Within optB88-vdW//rev-vdW-DF2, the dissociation of adsorbed Mo(NH₃)Cl₅ into adsorbed Mo(NH₂)Cl₅ and H on Mo/N-terminated β-Mo₂N(001) (remark: this method puts whole depositions too far uphill) is found to have a reaction energy (each species adsorbed separately) of 0.24 eV.
Within RPBE//rev-vdW-DF2, the reaction N2* → 2 N* on Al-terminated D023-ZrAl3(110) (remark: not checked against measurements) is found to have a reaction energy (each species adsorbed separately) of -1.90 eV.
the reaction IrCp(CO)2* + H* → Ir(CO)2* + CpH* on Ir(100) was studied in RPBE//rev-vdW-DF2 (remark: this method puts whole depositions too far uphill; an adsorbate's ring lies on the surface, and has nearly left its metal), where its reaction energy (each species adsorbed separately) equals -0.26 eV.
Within RPBE//rev-vdW-DF2, the reaction W(CH₃)₆* + O* → W(CH₂)(CH₃)₅* + OH* on the W(110) surface (remark: this method puts whole depositions too far uphill) is found to have a reaction energy (each species adsorbed separately) of -0.63 eV.
Within r²SCAN+rVV10, the reaction Si-H + HBr → Si-Br + H2 of one molecule with one Si-H bond in amorphous SiCN:H dielectric whose H atomic fraction is 21% (represented by Si₄₆N₃₂C₂₆H₂₈) (single 1.5 Å bond chosen as typical, d(Si–H) = 1.50 Å and d(Si–C) = 1.82, 1.84, 1.88 Å at the attacked Si, leaving H coordinated to 1 Si) (remark: this method missed its lab check on reaction energies; the glass is a bond-switching model; this glass's gap and easiest reactions may be those of defects) is found to have a reaction energy (from the free gas and the empty glass, with the by-product removed to the gas, negative if favourable) of -0.47 eV.
Within PBE0-D3(BJ) on r²SCAN+rVV10 geometries, the reaction Mg-O + HF → Mg-F + H-O of one molecule with one Mg-O bond in MgAl₂O₄ glass (for cleavage of one typical Mg–O bond of length 2.09 Å, Mg center bound to 4 O, departing O bound to 2 Al and 2 Mg, angles at O of 84°, 102° and 129° to the bond) (remark: the same calculation in r2SCAN+rVV10 missed its lab check on reaction energies; a learned potential made the glass; other bonds change too; the search is unsure in glasses with a metal; the molecule falls apart with no barrier) is found to have a reaction energy (from the free gas and the empty glass, negative if favourable) of -0.83 eV.
The reaction O-H* + Y(EtCp)3 → O-Y(EtCp)2* + EtCpH (first ligand exchange) on hydroxylated bixbyite Y2O3(111), with 3.1 bridging OH per nm² (1.94 nm² cell) was studied in ωB97M-V//r²SCAN+rVV10 (remark: not checked against measurements), where its reaction energy (from the separated reactants to the separated products) equals -0.36 eV, its reaction energy (from the separated reactants to the separated products, at the best site found) equals -0.92 eV, its reaction energy (from the separated reactants to the adsorbed products, before desorption) equals -1.48 eV and its desorption energy of the gaseous product equals 1.12 eV.
The etch step (*Si)GeH3 + *Ge-H → *Si + *Ge + GeH4(g) (GeH4 leaving, with a neighbour's H; once the site has reacted with 2 H2) on hydrogen-passivated Si₀.₅Ge₀.₅(100)-2×1 surface with a single H bonded to every dimer atom (at the germanium atom originally bound to hydrogen at 1.53, 1.53 and 1.54 Å and to silicon at 2.40 Å, with the 2.40 Å bond being cleaved, 1.22 nm² slab model) was studied in RPBE//r²SCAN+rVV10 (remark: not checked against measurements; may include the relief of strain in an etched pit; one random arrangement of the alloy), where its reaction energy (to the adsorbed products, before desorption) equals 0.55 eV.
Within r²SCAN+rVV10//rev-vdW-DF2, the reaction Ni(dmap)2* + H* → Ni(dmap)* + Hdmap* on Al-terminated Ni2Al3(10-11) (Hdmap: 1-dimethylamino-2-propanol, dmap: 1-dimethylamino-2-propoxide) (remark: this method puts whole depositions too far uphill) is found to have a reaction energy (each species adsorbed separately) of 0.94 eV.
Within RPBE//rev-vdW-DF2, the decomposition of adsorbed Al(CH₃CH(CH₂)CH₃)(acac) to adsorbed Al(acac) and CH₃CH(CH₂)CH₃ fragments on RuAl(110) with Al/Ru termination (acac: acetylacetonate) (remark: this method puts whole depositions too far uphill) is found to have a reaction energy (each species adsorbed separately) of -0.69 eV.
The reaction Zn-O + CH3OH → Zn-OCH3 + H-O of one molecule with one Zn-O bond in InGaZnO₄ glass (for one 1.97 Å Zn–O bond chosen for a low-energy transition state, attacked Zn bonded to 4 O, leaving O bonded to 2 Zn and 2 In at 84°, 113° and 166° to that bond) was studied in rev-vdW-DF2 on r²SCAN+rVV10 geometries (remark: the same calculation in r2SCAN+rVV10 missed its lab check on reaction energies; a learned potential made the glass; other bonds change too; the search is unsure in glasses with a metal), where its reaction energy (from the free gas and the empty glass, negative if favourable) equals 0.91 eV.
Within HSE06-D3(BJ)//r²SCAN+rVV10 with a ωB97M-V cluster correction, the etch step (*O)2SiF2 + HCl(g) + NH3(g) → (*O)SiClF2 + *OH + NH3(g) (HCl breaking the Si-O back bond, with NH3 as the proton's relay; once the site has reacted with 1 HF) on amorphous SiO2 with 4.1 OH per nm² (at the Si that starts bonded to F at 1.57, F at 1.58, O at 1.60 and O at 1.61 Å, whose 1.61 Å bond breaks, 1.45 nm² cell) (remark: not checked against measurements; one patch of a glass that a learned potential made; one site of one small amorphous model; the product is barely a minimum; the surface is metastable, as it has a lower form) is found to have a reaction energy (from the separated reactants to the adsorbed products, before desorption) of -0.60 eV and a desorption energy of the gaseous product of 0.54 eV.
Within RPBE//rev-vdW-DF2, the reaction cyclo[CCCHCHCCHCHCH]* → CHCHCCCHCHCCH* on Rh(100) (remark: not checked against measurements) is found to have a reaction energy (each species adsorbed separately) of -1.14 eV.
the elementary step Hf(NH)F₂* → Hf(NH)F* + F* at the Hf/N-terminated (100) surface of HfN was studied in optB88-vdW//rev-vdW-DF2 (remark: this method puts whole depositions too far uphill), where its reaction energy (each species adsorbed separately) equals 0.01 eV.
The reaction Al-O + NH3 → Al-NH2 + H-O of one molecule with one Al-O bond in Al₃O₃N glass (one representative scissile bond of 1.98 Å making angles of 88° and 123° at O, first shells: 3 O and 2 N around the attacked Al, 3 Al around the leaving O) was studied in r²SCAN on r²SCAN+rVV10 geometries (remark: the same calculation in r2SCAN+rVV10 missed its lab check on reaction energies; a learned potential made the glass; other bonds change too; the search is unsure in glasses with a metal), where its reaction energy (from the free gas and the empty glass, negative if favourable) equals 2.68 eV.
CH₃C(CH)NC(CH₂)NC(CH₂)CH₃* → CH₃C(CH)NC(CH₂)NC(CH₂)CH₂* + H*, Al/Cu-terminated η2-CuAl(001), axes b < c < a was studied in rev-vdW-DF2 (remark: not checked against measurements), where its reaction energy (each species adsorbed separately) equals 0.54 eV.